{"compound": "MoIr4Rh2Ga", "space_group": "P4/mmm", "method": "DFT-r2SCAN", "elastic constant C33 [GPa]": 481.8, "elastic constant C44 [GPa]": 219.6, "ΔE_mix vs. P4/mmm MoRh₆Ga and P4/mmm MoIr₆Ga [meV/atom]": -12.29, "Poisson's ratio (Hill)": 0.267, "polycrystalline longitudinal sound velocity [km/s]": 5.657, "polycrystalline transverse sound velocity [km/s]": 3.191}
{"compound": "La₂Y₄Sn₃O₂", "space_group": "I4/mmm", "method": "DFT-PBEsol", "elastic constant C33 [GPa]": 135.2, "elastic constant C44 [GPa]": 33.41, "Poisson's ratio (Hill)": 0.263, "polycrystalline longitudinal sound velocity [km/s]": 4.631, "polycrystalline transverse sound velocity [km/s]": 2.627, "ΘD (elastic) [K]": 297.8}
{"compound": "CdSn₃Se₄", "space_group": "P4/mmm", "method": "DFT-PBEsol", "elastic constant C33 [GPa]": 139.5, "elastic constant C44 [GPa]": 15.13, "Poisson's ratio (Hill)": 0.294, "polycrystalline longitudinal sound velocity [km/s]": 3.833, "polycrystalline transverse sound velocity [km/s]": 2.071, "ΘD (elastic) [K]": 234.2}
{"compound": "Pt₂NiAl₄", "space_group": "R-3m", "method": "DFT-PBEsol", "elastic constant C33 [GPa]": 257.4, "elastic constant C44 [GPa]": 36.74, "Poisson's ratio (Hill)": 0.391, "polycrystalline longitudinal sound velocity [km/s]": 4.895, "polycrystalline transverse sound velocity [km/s]": 2.073, "ΘD (elastic) [K]": 284.7}
{"compound": "Ti₂NbAl₅", "space_group": "I4/mmm", "method": "DFT-PBEsol", "elastic constant C33 [GPa]": 204.2, "elastic constant C44 [GPa]": 109.9, "Poisson's ratio (Hill)": 0.238, "polycrystalline longitudinal sound velocity [km/s]": 7.361, "polycrystalline transverse sound velocity [km/s]": 4.317, "ΘD (elastic) [K]": 569.2}
{"compound": "Sr₂MgAu", "space_group": "P4/mmm", "method": "DFT-PBEsol", "elastic constant C33 [GPa]": 32.85, "elastic constant C44 [GPa]": 20.02, "Poisson's ratio (Hill)": 0.268, "polycrystalline longitudinal sound velocity [km/s]": 3.049, "polycrystalline transverse sound velocity [km/s]": 1.717, "ΘD (elastic) [K]": 181.8}
{"compound": "LaAu₂ZnAl₂", "space_group": "P-3m1", "method": "DFT-PBEsol", "elastic constant C33 [GPa]": 122.0, "elastic constant C44 [GPa]": 23.43, "Poisson's ratio (Hill)": 0.355, "polycrystalline longitudinal sound velocity [km/s]": 3.879, "polycrystalline transverse sound velocity [km/s]": 1.839, "ΘD (elastic) [K]": 228.2}
{"compound": "ZnNbF₆", "space_group": "R-3", "method": "DFT-PBEsol", "elastic constant C33 [GPa]": 70.07, "elastic constant C44 [GPa]": 28.62, "Poisson's ratio (Hill)": 0.114, "polycrystalline longitudinal sound velocity [km/s]": 3.296, "polycrystalline transverse sound velocity [km/s]": 2.176, "ΘD (elastic) [K]": 294.6}
{"compound": "Ru₃Pt₂Ni", "space_group": "P3m1", "method": "DFT-r2SCAN", "elastic constant C33 [GPa]": 464.6, "elastic constant C44 [GPa]": 80.23, "Poisson's ratio (Hill)": 0.339, "polycrystalline longitudinal sound velocity [km/s]": 5.319, "polycrystalline transverse sound velocity [km/s]": 2.628, "ΘD (elastic) [K]": 366.9}
{"compound": "Mg2Y3In", "space_group": "P4/mmm", "method": "DFT-PBEsol", "elastic constant C33 [GPa]": 67.89, "elastic constant C44 [GPa]": 50.94, "Poisson's ratio (Hill)": 0.262, "polycrystalline longitudinal sound velocity [km/s]": 4.428, "polycrystalline transverse sound velocity [km/s]": 2.516, "ΘD (elastic) [K]": 280.5}
{"compound": "LaPdGeN", "space_group": "P4/nmm", "method": "DFT-PBEsol", "elastic constant C33 [GPa]": 255.5, "elastic constant C44 [GPa]": 66.47, "Poisson's ratio (Hill)": 0.329, "polycrystalline longitudinal sound velocity [km/s]": 4.984, "polycrystalline transverse sound velocity [km/s]": 2.519, "ΘD (elastic) [K]": 326.2}
{"compound": "CuAu-ordered CuInS2", "space_group": "P-4m2", "method": "vdW-DF3-opt1", "elastic constant C33 [GPa]": 94.71, "elastic constant C44 [GPa]": 34.06, "Poisson's ratio (Hill)": 0.350}
{"compound": "RbHgTlCl₆", "space_group": "P312", "method": "DFT-PBEsol", "elastic constant C33 [GPa]": 12.78, "elastic constant C44 [GPa]": 5.59, "Poisson's ratio (Hill)": 0.366, "polycrystalline longitudinal sound velocity [km/s]": 2.242, "polycrystalline transverse sound velocity [km/s]": 1.031, "ΘD (elastic) [K]": 108.7}
{"compound": "Ti4NiPt", "space_group": "P4/mmm", "method": "DFT-PBEsol", "elastic constant C33 [GPa]": 209.8, "elastic constant C44 [GPa]": 86.73, "Poisson's ratio (Hill)": 0.315, "polycrystalline longitudinal sound velocity [km/s]": 5.566, "polycrystalline transverse sound velocity [km/s]": 2.894, "ΘD (elastic) [K]": 392.2}
{"compound": "Nb₄GaC₃", "space_group": "P6₃/mmc", "method": "DFT-PBEsol", "elastic constant C33 [GPa]": 360.6, "elastic constant C44 [GPa]": 171.5, "Poisson's ratio (Hill)": 0.233}
{"compound": "Al2PbBr6", "space_group": "R3", "method": "r²SCAN+D3(BJ)", "elastic constant C33 [GPa]": 19.18, "elastic constant C44 [GPa]": 3.35, "Poisson's ratio (Hill)": 0.281}